Simulation summary

- monoclinic ZrO2 (P2_1/c), Cu incorporated on the Zr sublattice, net spin 1 μB at charge -2 and 0 μB at charge -3: HISS (remark: the host also self-traps holes; such values missed their lab check) free-to-bound emission linewidth at 0 K (hole capture in charge state -3) 0.54 eV
- 3C-SiC, Mn incorporated on the Si sublattice, net spin 2 μB at charge +1 and 3 μB at charge 0: DD-r2SCAN (remark: such values missed their lab check) PL band width W(0 K) for electron capture by the +1 state 0.36 eV, free-to-bound emission linewidth at 0 K (hole capture in charge state 0) 0.36 eV
- ordered Hf0.5Zr0.5O2 (Pc), Al incorporated on the Zr sublattice, net spin 1 μB at charge 0 and 0 μB at charge -1: HISS (remark: the same atoms are lower as another defect; such values missed their lab check) PL band width W(0 K) for electron capture by the 0 state 0.59 eV
- baddeleyite-type HfO2, Fe interstitial defect, net spin 3 μB at charge +3 and 4 μB at charge +2: DD-r2SCAN (remark: a lower electronic state was found; such values missed their lab check) PL band width W(0 K) for electron capture by the +3 state 0.67 eV
- c-Si, substitutional Ga impurity adjacent to a substitutional B impurity, net spin 1 μB at charge -1 and 0 μB at charge -2: HISS (remark: the pair isn't bound at some charges; such values missed their lab check) PL band width W(0 K) for electron capture by the -1 state 0.24 eV, free-to-bound emission linewidth at 0 K (hole capture in charge state -2) 0.15 eV